DFT results

Calculations on CS<sub>2</sub> (No. 164) with PET-OMAD-S (machine-learned potential) (remark: doubtful: it includes the strain energy of another functional's geometry) yield an E − E(Cmce) of 886.3 meV atom⁻¹. With PET-OMat-S (machine-learned potential), we obtain for Br (No. 139) (remark: doubtful: it includes the strain energy of another functional's geometry) an E − E(Cmce) of 198.1 meV atom⁻¹. Calculations on CSe2 (Pa-3) with rVV10 yield an E − E(Cmce) of 819.1 meV atom⁻¹. Calculations on CO2 (Pbcn) with rVV10 yield an E − E(Cmce) of 4.97 meV atom⁻¹. Calculations on CuO (No. 129) with SevenNet-0 (machine-learned potential) (remark: doubtful: it includes the strain energy of another functional's geometry) yield an E − E(Cmce) of 39.74 meV atom⁻¹.